Simulation summary

The (010) surface of Cd2SnO4 [Pbam] (10.0 Å film) was studied in PBEsol, where its theoretical band gap equals 0.71 eV.

A sheet of MoSSe was studied in revPBE, where its theoretical band gap equals 1.71 eV.